DFT results

When 3R-molybdenum disulfide (space group R3m, no. 160) (+3% uniaxial deformation along [0001]) is calculated with HSE06+D3(BJ), the calculated lowest direct bandgap is 2.196 eV. We ran DFT (r2SCAN) on ZrVW4 (space group F-43m) (on the lattice of ZrNbW4) and found that its electronic density of states near the Fermi level (within about 0.2 eV) is 0.576 states/eV per atom, its ħω_p (directional average) is 4.576 eV and its directionally averaged resistivity–mean free path product is 13.17 10⁻¹⁶ Ω m². We ran hybrid DFT (HSE06) on BaNi2SbAs (space group I4mm) and found that its electronic density of states near the Fermi level (within about 0.2 eV) is 0.467 states/eV per atom. When Y2InGaN4 (space group Amm2) is calculated with hybrid DFT (HSE06), the calculated bandgap energy is 1.58 eV. We ran MACE-MPA-0 (machine-learned potential) on BeHg4S4Se (space group R3m, no. 160) and found that its volume per atom is 25.0 Å³/atom. We ran DFT (PBEsol) on B3N2P (space group Imm2, no. 44) (-1.5% equibiaxial strain in (100)) and found that its strain energy is 8.326 meV/atom and its mean in-plane normal stress in the tension-positive convention is -11.77 GPa. We ran DFT (r2SCAN) on GaAl3Mo4Zr4 (space group Amm2, no. 38) (remark: without LO-TO splitting) and found that its maximum zone-center phonon frequency (no LO-TO splitting) is 365 cm-1. We ran DFT (PBEsol) on CoYLa (space group Immm, no. 71) (under uniaxial strain of +1.6% in the [100] direction, other dimensions fixed) (remark: without LO-TO splitting) and found that its maximum zone-center phonon frequency (no LO-TO splitting) is 185 cm-1. We ran DFT (r2SCAN) on IrV2C (space group R-3m, no. 166) and found that its D_calc is 11.13 g cm⁻³, its ⟨d_NN⟩ is 2.168 Å, its length of lattice vector a is 2.841 Å, its c is 19.59 Å and its average Ir-site bond length (12 nearest neighbors) is 2.765 Å. When Sr4TiSnO8 (space group C2/m) is calculated with DFT (r2SCAN), the highest Gamma-point phonon wavenumber of the calculated cell is 814.0 cm-1. We ran SevenNet-0 (machine-learned potential) on Al2Ru3Si (space group P4/mmm, no. 123) (lattice parameters set to Co3Al2Si values) and found that its lowest optical phonon frequency at Γ (imaginary shown as negative) is 118.4 cm-1. When Al2Sr3As4 (space group C2/c, no. 15) (P = 1 GPa) is calculated with DFT (r2SCAN), the lowest optical phonon frequency at Γ (imaginary shown as negative) is 58.65 cm-1, the average electronic part of the relative permittivity is 8.014 and the n_avg (long-wavelength limit, mean over directions) is 2.831.